Crystal	Space group	Theory	Heat of formation [eV per atom]
Fe₅Co₄	I4/mmm	r²SCAN	-0.2
Y₂TiAl₃	R3̄m	r²SCAN	-0.5
Y₈Ge₅As	I4̄	r²SCAN	-1.1
La₂InTe	Cmcm	r²SCAN+rVV10	-1.2
Bi₂NiO₆	P4₂/mnm	r²SCANh	-1.0
LiTiGa6	P4/mmm	r²SCAN	-0.2
HfTa₂N	I4/mmm	r²SCAN	-0.9
Sc₂Mg₂Co	I4/mmm	r²SCAN+rVV10	-0.2